First-principles data

ScPd14Ga (space group P4/mmm); r2SCAN; lightness in the CIE L*a*b* color space 82; CIE 1976 a* coordinate 2; yellowness (b*) 2; chroma C* 3
NaLi3GeO4 (space group I4_1/a); r2SCAN; absolute value of the nuclear quadrupole coupling constant of germanium 12.8 MHz; highest Ge NQR frequency 2.10 MHz
BaAgSb (space group P-6m2); r2SCAN+rVV10; Pugh ratio (K/G) 1.58; compressional wave velocity 3.61 km s⁻¹; sound velocity vT (shear mode) 2.12 km s⁻¹; average elastic wave velocity vm 2.35 km s⁻¹; Debye temperature (ΘD) 222 K; κph,min 0.44 W/(m K)
Zr2PdGa8 (space group P4/mmm); r2SCAN; reflectivity for light of wavelength 450 nm 56 %; reflectivity for light of wavelength 550 nm 56 %; reflectivity for light of wavelength 633 nm 57 %; reflectivity for light of wavelength 650 nm 58 %
SrRh2GeP (space group I4mm); r2SCAN; formation energy from the elements -0.96 eV atom⁻¹
LiCaNb2O6F (space group I-4m2); HSE06; calculated minimum direct energy gap 4.15 eV; calculated Eg (with SOC) 3.41 eV
Y3As2S (space group P-3m1); r2SCAN; occupied S 3p band center relative to the Fermi level -5.26 eV
Ca2Ag15In2 (space group R-3m); r2SCAN; Ca-site Vzz 0.63 ×10²¹ V/m²; EFG asymmetry parameter η at the Ca site 0.00; absolute value of the nuclear quadrupole coupling constant of calcium 0.621 MHz; highest Ca NQR frequency 0.133 MHz; In-site Vzz -6.88 ×10²¹ V/m²; EFG asymmetry parameter η at the In site 0.00
CaNi2Ge (space group P6_3/mmc); r2SCAN; volume-normalized absorption cross section of a small nanosphere in water (400–700 nm) 28 μm²/μm³; volume-normalized absorption cross section of a small nanosphere in water (700–1350 nm) 6.4 μm²/μm³
Y3GeTe2 (space group C2/m); r2SCAN+rVV10; minimum Y–Ge interatomic distance 2.88 Å; minimum Y–Te interatomic distance 3.03 Å
LiLuSe2 (space group R-3m); r2SCAN; electron effective mass m* 0.44 m₀
LaIr2Ga2 (space group P4/nmm); r2SCAN; average QTAIM atomic volume of La 20.5 Å3; average QTAIM atomic volume of Ir 23.6 Å3; average QTAIM atomic volume of Ga 13.5 Å3
TlCdCl2F (space group P2_1/m); r2SCAN+rVV10 shifted to the HSE06 gap; direct optical absorption onset E_onset at 1 μm⁻¹ 4.81 eV; calculated energy difference ΔE (absorption onset minus band gap) 0.19 eV; direct optical absorption onset E_onset at 10 μm⁻¹ 5.34 eV; direct optical absorption coefficient α at λ = 589 nm 0.00 per μm; limiting efficiency of a 0.5-micrometre-thick solar cell based on the direct absorption spectrum 0.0 %
BaCa2Pd2 (space group C2/m); r2SCAN; maximum ρλ over the transport axes 31.3 ×10⁻¹⁶ Ω m²
SrAu2Zn4 (space group P4_2/mnm); r2SCAN; reflectance dip wavelength 470 nm; R_min at the reflectivity dip 63 %
Ni2Cu8Zn (space group C2/m); r2SCAN; ε1 at 633 nm -11; dielectric loss factor ε″ at 633 nm wavelength 16
ErPdSn (space group P-62m); r2SCAN; Sn-site Vzz 9.03 ×10²¹ V/m²; EFG asymmetry parameter η at the Sn site 0.62
YMgSb (space group I4/mmm); r2SCAN+rVV10; density of states at the Fermi level 0.34 per eV per atom
CaCuSn2 (space group P2_1/m); r2SCAN; interband part of Im ε(ω) at a photon energy of 3 eV 17; interband part of Im ε(ω) at a photon energy of 5 eV 6.2
Au5Sn (space group Cmmm); r2SCAN; ωp 6.88 eV; root-mean-square Fermi velocity 10.8 ×10⁵ m/s; ρ0λ product 11.6 ×10⁻¹⁶ Ω m²; minimum plasma energy ħω_p 6.29 eV; ħω_p (max) 7.59 eV; product of resistivity and electron mean free path along the most favourable axis 9.56 ×10⁻¹⁶ Ω m²
Gd3RhAl3Ge2 (space group P-62m); r2SCAN; per-atom electron population of the occupied Gd(5d) states 2.2; occupied Gd 5d band center relative to the Fermi level -2.76 eV; per-atom electron population of the occupied Gd(4f) states 7.0; occupied Gd 4f band center relative to the Fermi level -5.39 eV; per-atom electron population of the occupied Rh(4d) states 8.3; occupied Rh 4d band center relative to the Fermi level -3.00 eV
Hf4Cu2Zn5 (space group P2/m); r2SCAN; average Bader charge of Hf 1.33 e; average Bader charge of Cu -1.09 e; average Bader charge of Zn -0.62 e
Cs2LiVSe4 (space group Fddd); HSE06; calculated Eg 2.03 eV
MnNpSe4 (space group P2/m); r2SCAN+rVV10; hole mass 2° off [10−1] 0.52 m₀; b-axis hole mass mh,b 0.87 m₀; hole mass 6° off [101] 4.5 m₀